{"formula": "Cu2AuGeS4", "sg": "I-42m", "case": "197Au Mössbauer spectrum", "xc": "r2SCAN", "quadrupole splitting (Au) [mm/s]": 0.86, "field gradient Vzz (Au) [×10²¹ V/m²]": 8.14, "field gradient's asymmetry (Au)": 0.00}
{"formula": "KCuAu2S2", "sg": "C2/m", "case": "197Au Mössbauer spectrum", "xc": "r2SCAN+rVV10", "quadrupole splitting (Au) [mm/s]": -4.67, "field gradient Vzz (Au) [×10²¹ V/m²]": -44.0, "field gradient's asymmetry (Au)": 0.10}